Simulation summary

Si-Si bond cleavage in SiF$_{3}$-SiH$_{2}$PH$_{2}$ by HF$_{2}$⁻ in aqueous solution (P-doped Si cluster model), extra explicit waters: 3, etchant: 1 M, mechanism: associative by ωB97M-V/C-PCM//B3LYP-D4 (remark: this method missed its lab check) → Gibbs energy of the first intermediate relative to the separated reactants (adduct, 25 °C) -12.9 kJ/mol, Gibbs energy of the second transition state relative to the separated reactants (Si-F forms and H transfer, 25 °C) 6.8 kJ/mol, Gibbs energy of the second intermediate relative to the separated reactants (adduct, 25 °C) 2.0 kJ/mol, Gibbs energy of the third transition state relative to the separated reactants (Si-Si breaks, 25 °C) 46.6 kJ/mol, Gibbs energy of the third intermediate relative to the separated reactants (with the bond broken and a new group on the center, 25 °C) 26.7 kJ/mol, Gibbs energy of the product complex relative to the separated reactants (25 °C) -149.5 kJ/mol
C-type Y$_{2}$O$_{3}$, Al$_\text{Y}$–Zr$_\text{Y}$ pair, charge 0, spin 1/2, on the Y site with 6 O at a mean 2.28 Å and the Y site with 6 O at a mean 2.28 Å, about C1 symmetry, nucleus: Y with 6 O at 2.22 to 2.46 Å, 3.79 Å from the atom with the most spin by PBEsol on HSE06 geometries (remark: hardly checked against measurements for such a metal; the orbital term is left out, and may be large; the isotropic part lacks core polarization) → isotropic ⁸⁹Y hyperfine coupling a -44.7 MHz, axial ⁸⁹Y hyperfine coupling b (A∥ = a + 2b) -3.75 MHz
non-crystalline In-Zn oxide of metal composition In:Zn = 1:5, O atom (bonded to 4 Zn; 3.22 Å from the defect) at an O vacancy (charge +2; the missing O was bonded to 4 Zn; nearest metals Zn at 2.0 Å, Zn at 2.1 Å, Zn at 2.3 Å, Zn at 2.5 Å and Zn at 3.3 Å) by DFT-r2SCAN (remark: such values missed their lab check; a learned potential made the glass; includes a lasting rearrangement of the glass) → quadrupole coupling C_Q of ¹⁷O -2.21 MHz, field-gradient asymmetry η 0.36
Co in Fm$\bar{3}$m, N–N interstitial–interstitial complex, pair at 2.61 Å in a cell of 108 lattice sites, bridged by 2 host atoms, 6 Co in the first shell of each N by DFT-r2SCAN (remark: not checked against measurements; r2SCAN overstates cobalt's moment) → binding energy (positive if they attract) -0.012 eV
a 3-atom In cluster on monolayer 1T-SnS2, lowest form found, unreacted with the surface by DFT-PBEsol (remark: the same calculation in r2SCAN+rVV10 missed its lab check) → binding energy per atom against isolated adatoms (positive if bound) -0.15 eV, energy to detach one atom as an isolated adatom -0.25 eV, binding energy per atom against free atoms (positive if bound) 2.43 eV
α-quartz SiO$_{2}$(0001) with 9.7 geminal SiOH/nm², band of the symmetric Si-C stretch of CH3 bonded to Si (mixed with the symmetric Si-O stretch of O bonded to two Si; one mode per cell) at the reacting site after the step O-H* + SiMe3(NMe2) → O-SiMe3* + HNMe2, simulation cell of 1.4 nm² by r2SCAN+rVV10 (remark: the product may have lower forms) → mean length of the stretching bonds 1.858 Å, Cartesian force constant between the bond's two atoms (along the bond) 15.4 eV/Å²
ordered Mg$_{0.5}$Zn$_{0.5}$Se in P$\bar{4}$m2, Ag$_\text{Zn}$, ordered alloy by DD-RSH-CAM → distance from the Ag atom to its nearest neighbour, Se (charge +2) 2.46 Å, displacement of the Ag atom from the lattice site (charge +2) 1.02 Å, distance from the Ag atom to its nearest neighbour, Se (charge +1) 2.53 Å, displacement of the Ag atom from the lattice site (charge +1) 0.13 Å, distance from the Ag atom to its nearest neighbour, Se (charge 0) 2.60 Å, displacement of the Ag atom from the lattice site (charge 0) 0.03 Å
a-In–Ga–Zn–O with cation ratio In:Ga:Zn = 2:1:2, O atom (bonded to 3 In and 1 Zn; 3.78 Å from the defect) at an O vacancy holding one H (charge -1; as H on metal; the missing O was bonded to 3 In and 1 Zn; nearest metals In at 1.8 Å, In at 2.2 Å, Zn at 2.2 Å, In at 2.3 Å and Zn at 3.7 Å) by DFT-r2SCAN (remark: not checked against measurements; a learned potential made the glass; it may ionize in a larger cell; metals trap two of the electrons, and in HSE06 such forms are almost never as stable as charge +1; without the cell's charged background, about 0.2 eV higher per unit of positive charge; with the core hole its sign may differ) → initial-state O 1s binding-energy shift (relative to its element's mean in the defect-free film) 0.28 eV, initial-state O 1s binding-energy shift (relative to the same atom without the defect) -0.15 eV
monoclinic ZrO$_{2}$ in P2$_{1}$/c, Ge$_\text{Zr}$–Hf$_\text{Zr}$ pair, charge -1, spin 1/2, about C1 symmetry, nucleus: O with 3 Zr at 2.10 to 2.21 Å, 2.46 Å from the atom with the most spin by DFT-HSE06 (remark: this charge is never the stable one) → isotropic ¹⁷O hyperfine coupling a -35.5 MHz, axial ¹⁷O hyperfine coupling b (A∥ = a + 2b) -7.95 MHz, quadrupole coupling eQVzz/h of ¹⁷O -0.76 MHz, field-gradient asymmetry η 0.74, net spin on the atom (in its Voronoi cell) 0.059 electrons, net s spin on the atom (in its PAW sphere) 0.004 electrons
slab model of the orthorhombic Pca21 HfO$_{2}$ (111) surface (free-standing, 6 cation layers), polar axis c, with 1 × (OH⁻ added on the positive face and H⁺ added on the negative face), doped with 2 N for O and 1 O vacancy per 45 Å² cell, dopants in the outermost cation layer at the polarization's positive face by r2SCAN on r2SCAN+rVV10 geometries (remark: the same calculation in r2SCAN+rVV10 missed its lab check; includes a lasting rearrangement of the host; the doped film is only metastable with the dopants in the middle) → segregation energy from the film's middle (negative if favorable) -1.185 eV per N
non-crystalline In-Ga oxide of metal composition In:Ga = 1:5, O atom (bonded to 1 In and 2 Ga at 1.82 to 2.14 Å) (the higher in coupling of 2 such), non-defective cell, melt-quench realization 4 by DFT-r2SCAN (remark: such values missed their lab check; a learned potential made the glass) → quadrupole coupling C_Q of ¹⁷O 6.24 MHz, field-gradient asymmetry η 0.35
TiN(100) (clean surface), C atom (bonded to F, and to N and 2 Ti of the surface) of intact adsorbed CF, at a coverage of 0.86/nm² by r2SCAN on r2SCAN+rVV10 geometries (remark: at best metastable, as a reacted form is lower) → Bader charge of C (ground state) 0.40 e, Bader charge of C (with the core hole, counting its charge) -0.26 e, adsorbate's gain of Bader electrons with the core hole (which overstates the charge transfer) 1.40
HI on MeCp-covered Ru(0001) (MeCp coverage 1.9 nm⁻²), A = 1.59 nm² by rev-vdW-DF2 → shortest bond from adsorbate I to surface Ru 2.71 Å, I-H bond length within the adsorbate 1.79 Å
HBr/GaSb(110), clean surface, coverage 0.63 per nm², reacted: split into Br (on Ga) and H (on Sb), 1 Br-H bond opened by RPBE-D3//r2SCAN+rVV10 (remark: the same calculation in r2SCAN+rVV10 missed its lab check; other products may be lower) → reactive adsorption energy from the gas (negative if exothermic) -0.93 eV
the gas-phase dissociative ionization e⁻ + PCl2(hmds) → PCl(hmds) + Cl⁺ + 2 e⁻, hmds: bis(trimethylsilyl)amido by B2GP-PLYP-D3(BJ)//ωB97X-D3(BJ) (remark: not checked against measurements) → thermochemical threshold energy at 0 K 16.20 eV
amorphous In-Ga-Zn oxide (In:Ga:Zn = 5:1:6), In atom (with a share of the trapped electrons; neighbours O at 2.11, 2.12 and 2.23 Å; H at 1.80 Å; nearest metal In at 2.99 Å; 1.53 Å from the defect) at an O vacancy holding one H (charge -1; as H on metal; the missing O was bonded to 4 In; nearest metals In at 1.5 Å, In at 2.1 Å, In at 2.2 Å, In at 2.5 Å and Zn at 3.7 Å) by DFT-r2SCAN (remark: such values missed their lab check, which had only other elements; a learned potential made the glass; it may ionize in a larger cell; metals trap two of the electrons, and in HSE06 such forms are almost never as stable as charge +1) → quadrupole coupling C_Q of ¹¹⁵In -149 MHz, field-gradient asymmetry η 0.68